{"compound": "orthorhombic Co1 Mn1 Ni1 Pt1", "space_group": "Imma", "system": "ε_biax = -2% in the (001) plane", "method": "WC", "density of states within about 0.2 eV of the Fermi energy [states/eV per atom]": 1.208, "DOS spin polarization near E_F [%]": 23.85, "max. atomic spin moment m_s [μ_B]": 2.808}
{"compound": "rhombohedral In1 O6 Sc3", "space_group": "R3", "system": "under uniaxial strain of -2.4% in the [0001] direction", "method": "PBE", "lattice parameter a [Å]": 5.451, "cell parameter along the c axis [Å]": 14.16, "D_calc [g cm⁻³]": 4.727, "mean nearest-neighbor separation [Å]": 2.084, "minimum first-shell distance around O [Å]": 2.076, "longest O bond length in the first coordination shell [Å]": 2.297}
{"compound": "W3MoS3Se5", "space_group": "P3m1", "system": "-3% uniaxial strain along [11-20], other dimensions held", "method": "PBE", "calculated lowest direct band-gap energy E_dir [eV]": 1.422}
{"compound": "monoclinic Ga2 Mg1 S2 Se2", "space_group": "C2", "method": "PBEsol", "volume per atom [A^3/atom]": 23.3}
{"compound": "orthorhombic Nb1 O4 Sn1", "space_group": "Cmmm", "method": "SevenNet-0 (machine-learned potential)", "bulk modulus B_0 [GPa]": 182}
{"compound": "tetragonal Ag1 Pt6 Zn1", "space_group": "P4/mmm", "system": "under uniaxial strain of +0.5% in the [100] direction", "method": "PBEsol", "density of states within about 0.2 eV of the Fermi energy [states/eV per atom]": 0.777, "E_strain [meV/atom]": 0.170, "stress along the uniaxial loading direction (positive for tension) [GPa]": 0.678}
{"compound": "rhombohedral Li2 Nb1 S6 Ta1", "space_group": "R3", "method": "PW91", "ΔE_f [eV atom⁻¹]": -0.96}
{"compound": "trigonal Al2 In1 N4 Sc1", "space_group": "P3m1", "system": "ε_biax = +1% in the (10-10) plane", "method": "PBE", "volume per atom [A^3/atom]": 13.1}